Q: What does r2SCAN+rVV10 give for a Sb dopant on a Te site (Sb(Te)) in PbSe2SnTe (R3m, No. 160) (1 out of 7)?
A: The density of states within about 0.4 eV of the Fermi energy is 0.381 states/eV per atom.

Task: estimate the PET-OMat-S (machine-learned potential) result for Bi substituting for Ge in Li2SrGeS4 (I-42m) (under +0.8% of biaxial strain in the (001) plane, 1 in 4).
Answer: energy of substitution 2.21 eV